r2SCAN+U gives NaMnSi₂O₆ pyroxene (at 300 K) a 50% quantile of the κL-weighted phonon frequency distribution of 82 cm^-1 and a 90% quantile of the κL-weighted phonon frequency distribution of 282 cm^-1.
r2SCAN+rVV10 predicts that Ba₃YInS₆ in R3̄c (at 600 K) has a median mean free path of heat carriers of 16 nm, a median speed of heat-carrying phonons of 2.4 km s⁻¹ and a median phonon scattering time for heat-carrying modes of 5.5 ps.
r2SCAN with spin–orbit coupling predicts that hole carriers in Bi(SO₄)F in C2/m has a Seebeck coefficient at 600 K and a carrier concentration of 1e+18 cm⁻³ of 742 μV/K, a Seebeck coefficient at 600 K and a carrier concentration of 1e+19 cm⁻³ of 544 μV/K, a Seebeck coefficient at 600 K and a carrier concentration of 1e+20 cm⁻³ of 346 μV/K and a Seebeck coefficient at 600 K and a carrier concentration of 1e+21 cm⁻³ of 149 μV/K.
r²SCAN gives sulphohalite (Na₆(SO₄)₂ClF) (remark: without LO-TO splitting) an ω_max(Γ) of 1129 cm^-1.
r²SCAN gives Ni₃Ga₇ in Im3̄m an intraband plasma frequency Ωp of 4.9 eV, a root-mean-square Fermi velocity of 0.83 ×10⁶ m/s, an electronic density of states N(EF) for both spin directions of 0.20 per eV per atom, an electron–phonon coupling constant λ of 0.31, a λtr of 0.32 and a λtr-weighted median phonon energy of 13 meV.
r2SCAN+rVV10 predicts that CuCd₂GaTe₄ in I4̄2m has an a-axis thermal pressure coefficient at 300 K of 1.1 MPa/K, a compressive thermal stress along b per unit temperature rise in a fixed cell at 300 K of 1.1 MPa/K and a thermal pressure coefficient along the c axis at 300 K of 1.1 MPa/K.
r²SCAN gives V4Al3 in I4/mmm a Tc (μ* = 0.10) of 0.14 K and a Tc (μ* = 0.16) of 0.00 K.
r2SCAN+U gives NiAlCrO₄ in P4₁22 (remark: without LO-TO splitting) an ω_max(Γ) of 758 cm^-1.